Computed values

| formula | case | functional | remark | σxx of the identically strained bulk (x ∥ 2.93 Å in-plane lattice vector, tensile > 0) [GPa] | in-plane stress σ orthogonal to the 2.93 Å cell vector (bulk reference at the same strain, + tensile, − compressive) [GPa] | bulk shear stress magnitude τ at the same strain (in-plane, along the 2.93 Å cell edge) [GPa] | σ_surf along the 2.93 Å cell vector (tension-positive convention) [N/m] | surface stress ⊥ 2.93 Å cell edge (+ tensile, − compressive) [N/m] | magnitude of the surface shear stress along the 2.93 Å cell edge [N/m] |
|---|---|---|---|---|---|---|---|---|---|
| free-standing (110)-cut membrane of rutile-structured GeO2 (P42/mnm) comprising 4 cationic layers | both in-plane lattice parameters strained by +2%, bare faces | r2SCAN+rVV10 | not checked against measurements | 12.85 | 12.76 | 0.00 | 4.61 | -2.10 | 0.00 |